When La6N5F3 (R-3m) is calculated with r2SCAN meta-GGA, the net magnetic moment μ is 0.00 μB per atom.

We ran DFT (PBE) on tetragonal LiMnTe2 (I-42d) and found that its volumetric mass density is 4.33 g cm⁻³, its energy of cohesion is 2.94 eV per atom and its total DOS at the Fermi energy is 0.41 per eV per atom.